DFT results

r²SCAN+rVV10 predicts that rhombohedral indium monoselenide (0001) on a hexagonal indium nitride (0001)A substrate has a work of separation of 0.799 J/m², a shortest distance across of 1.95 Å and an interface dipole of 0.839 eV.

r²SCAN+rVV10 gives tetragonal copper gallium telluride (110) on a hexagonal tungsten diselenide (0001) substrate a work of separation of 0.223 J/m², a shortest distance across of 3.58 Å and an interface dipole of -0.0449 eV.

r²SCAN+rVV10 predicts that orthorhombic SrSn(010) on a cubic copper tantalum selenide (110) substrate (remark: this method failed a lab check: work of separation) has a work of separation of 0.923 J/m².

DFT (r2SCAN) predicts that the BiZr/a-Al₂O₃ interface (remark: a learned potential made the glass) has a work function of the parted electrode of 4.00 eV and a unrelaxed work of separation of 0.710 J/m².

r²SCAN+rVV10 with HSE06 band edges predicts that a cation-ordered rock-salt lithium orthoniobate (100)/cubic silicon(100) heterostructure has a valence offset (film less substrate) of -3.96 eV and a conduction offset (film less substrate) of 0.405 eV.

r²SCAN+rVV10 predicts that indium(101)/zircon-structured zirconium silicate (100) has a spacing of 2.29 Å.

r²SCAN+rVV10 gives NbRhSb [Pnma] a density of 9.97 g/cm³, an energy above competing phases of 191 meV/atom, a cohesive energy of 5.53 eV/atom and a states at Fermi level of 0.32 per eV per atom.

DFT (r2SCAN) predicts that brannerite-type CdV₂O₆ has a shear modulus of 45 GPa and a Young's modulus of 114 GPa.

r²SCAN+rVV10 predicts that C15 YNi₂(111) on a cubic boron phosphide (110) substrate has a shortest distance across of 1.99 Å and an interface dipole of -1.71 eV.

r²SCAN+rVV10 gives monoclinic titanium trisulfide (101̄) on a cubic silicon(110) substrate, fit 4 a work of separation of 1.71 J/m², a shortest distance across of 2.10 Å and an interface dipole of 0.433 eV.

r²SCAN+rVV10 with HSE06 band edges gives a cubic germanium telluride (111)/orthorhombic strontium metavanadate (100) heterostructure a valence offset (film less substrate) of 4.02 eV and a conduction offset (film less substrate) of 0.0923 eV.

r²SCAN+rVV10 gives 1L-mercuric iodide/1L-MgAl₂Se₄ a binding energy of 8.88 meV/Å², a spacing of 3.68 Å and an interface dipole of 0.0548 eV.